one chlorine atom incorporated on the zirconium sublattice of ZrSi2 at 1.1 Å below the silicon-terminated (021) face, axes c < a < b, Cl relaxes off the site
functional: BEEF-vdW on rescaled rev-vdW-DF2 geometries
remark: the same calculation in rev-vdW-DF2 missed its lab check on pure metals; metastable, as the impurity lies over 1 eV lower away from the site
formation energy of substitutional Cl on the Zr site relative to HCl(g) − 1/2 H2(g) and Zr(s): 5.85 eV
segregation energy relative to the equivalent site 4.6 Å below the surface (negative if this site is favored): 0.24 eV

Al substituting for one Si atom at a depth of 4.6 Å in Si-terminated NiSi2(111)
functional: r2SCAN+rVV10 on rescaled rev-vdW-DF2 geometries
remark: the same calculation in rev-vdW-DF2 missed its lab check on pure metals
E_f(Al_Si) with respect to solid Al and Si: -0.85 eV

substitutional Zn at a site 4.2 Å below the Ru(0001) surface
functional: r2SCAN+rVV10 on rescaled rev-vdW-DF2 geometries
remark: the same calculation in rev-vdW-DF2 missed its lab check on pure metals
E_f(Zn_Ru) with respect to solid Zn and Ru: 0.41 eV

Cl_Si defect 0.6 Å beneath the Ni-terminated (100) surface of δ-Ni2Si, lattice parameters b < a < c, Cl moves off the lattice site on relaxation
functional: RPBE on rescaled rev-vdW-DF2 geometries
remark: the same calculation in rev-vdW-DF2 missed its lab check on pure metals; the clean slab may be magnetic
formation energy of substitutional Cl on the Si site relative to HCl(g) − 1/2 H2(g) and Si(s): 1.08 eV

(100) face of tungsten with one tin atom incorporated substitutionally in its first atomic layer
functional: rev-vdW-DF2
remark: this method missed its lab check on pure metals
substitutional defect formation energy with chemical potentials from solid α-Sn and solid W: -1.94 eV
segregation energy relative to the equivalent site 4.6 Å below the surface (negative if this site is favored): -4.08 eV

Ta substituting for one Si atom 4.2 Å beneath the Ru/Si-terminated (110) surface of CsCl-type RuSi
functional: BEEF-vdW on rescaled rev-vdW-DF2 geometries
remark: the same calculation in rev-vdW-DF2 missed its lab check on pure metals
E_f(Ta_Si) with respect to solid Ta and Si: 0.47 eV

S substituting for one Rh atom 2.2 Å beneath the stepped Rh(211) surface, S does not stay on-site when relaxed
functional: RPBE on rescaled rev-vdW-DF2 geometries
remark: the same calculation in rev-vdW-DF2 missed its lab check on pure metals; metastable, as the impurity lies over 1 eV lower away from the site
ΔE for host + H2S(g) → host with S replacing one Rh + H2(g) + Rh(s): 0.89 eV

Cu_Si in NiSi(111) (Ni/Si-terminated, site depth 2.5 Å), crystal axes b, a, c in order of increasing length
functional: rev-vdW-DF2
remark: this method missed its lab check on pure metals; run without spin, though it may be magnetic
E_f(Cu_Si) with respect to solid Cu and Si: 1.36 eV
segregation energy relative to the equivalent site 4.9 Å below the surface (negative if this site is favored): 0.13 eV